Calculated properties

At the r2SCAN ΔSCF on r2SCAN+rVV10 geometries level, a surface Mo atom (bonded to H and 10 Mo; level with the adsorbate-free surface's top heavy atom) beside reacted Hf(MeCp)2Me(OMe) (rearranged) on clean Mo(110) surface (coverage 0.65 per nm²) (remark: its lab check passed, but had no case like this; other products may be lower) shows a Mo 3d5/2 core-level binding energy (CLBE, Fermi-level reference, aligned to one measured peak) of 227.72 eV, a Mo 3d5/2 core-level shift with respect to the substrate line of -0.18 eV, a Mo 3d5/2 XPS shift due to initial-state effects, measured from the substrate's own peak of -0.07 eV and a Mo 3d5/2 final-state shift vs. the substrate line of -0.11 eV.